LiNiAlSi [F-43m, cubic] by PBE => density 4.15 g/cm³, cohesive energy 3.97 eV/atom, states at Fermi level 0.22 per eV per atom
TlCl [Fm-3m, cubic] by PBE => density 5.72 g/cm³, cohesive energy 2.77 eV/atom; vs measured: density = 6.37 g/cm³ (NaCl structure); TlCl (Pm-3m): cohesive energy = 2.6 eV per atom
AcPo [Pm-3m, cubic] by PBE => density 9.99 g/cm³, cohesive energy 4.17 eV/atom, states at Fermi level 0.87 per eV per atom
Zr3InB [Pm-3m, cubic] by r2SCAN => density 6.56 g/cm³, energy above competing phases 35 meV/atom, cohesive energy 5.64 eV/atom, states at Fermi level 0.55 per eV per atom
AgPbBiFe2S6 [Imm2, orthorhombic] by r2SCAN => density 5.50 g/cm³, energy above competing phases 58 meV/atom, cohesive energy 3.63 eV/atom
Ca4NH5 [Immm, orthorhombic] by r2SCAN => density 1.98 g/cm³, energy above competing phases 52 meV/atom, cohesive energy 3.21 eV/atom
CsCoS2 [I-42d, tetragonal] by r2SCAN => density 4.00 g/cm³, energy above competing phases 72 meV/atom, cohesive energy 3.62 eV/atom, states at Fermi level 0.22 per eV per atom
SrRuP [P2_13, cubic] by PBE => density 5.61 g/cm³, energy above competing phases 169 meV/atom, cohesive energy 4.62 eV/atom, states at Fermi level 1.07 per eV per atom
CoIrGa [P4/mmm, tetragonal] by PBEsol => density 14.11 g/cm³, states at Fermi level 0.66 per eV per atom
post-perovskite CaPtO3 by r2SCAN => density 8.23 g/cm³, energy above competing phases -16 meV/atom, cohesive energy 5.05 eV/atom
PbI2 [Pbcn] by PBE => density 5.43 g/cm³, energy above competing phases 38 meV/atom, cohesive energy 2.49 eV/atom; vs measured: PbI2 (P-3m1): density = 6.16 g/cm³ (specific gravity), cohesive energy = 139.7 kcal/mol
LuCCl [C2/m] by r²SCAN+rVV10 => density 6.70 g/cm³, energy above competing phases 91 meV/atom, cohesive energy 6.01 eV/atom, states at Fermi level 0.21 per eV per atom
SrCuScTe2Se [Cmcm, orthorhombic] by r2SCAN => density 5.65 g/cm³, energy above competing phases 18 meV/atom, cohesive energy 4.22 eV/atom
MgHfPt2Sb2 [I-42d, tetragonal] by r2SCAN => density 10.91 g/cm³, cohesive energy 5.05 eV/atom, states at Fermi level 0.002 per eV per atom
cubic RbClO4 [F-43m] by r2SCAN => density 2.78 g/cm³, energy above competing phases 53 meV/atom, cohesive energy 2.94 eV/atom; vs measured: RbClO4 (Pnma): density = 3.01 g/cm³
ordered Ba0.5Sr0.5Te2 [P4/nbm, tetragonal] by PBE => density 5.44 g/cm³, energy above competing phases 17 meV/atom, cohesive energy 3.37 eV/atom